Calculated properties

HfGeTe4 (010) with a LaInO3 (100) overlayer by r²SCAN+rVV10 → ideal work of separation 0.40 J/m2, minimum interfacial distance 2.74 Å, dipole-induced potential shift at the interface -0.02 eV
SiGe (100) with a Ni5Ga3 overlayer by r²SCAN with HSE06 band edges (remark: this method failed its lab check) → electron injection barrier 0.69 eV, hole injection barrier 0.35 eV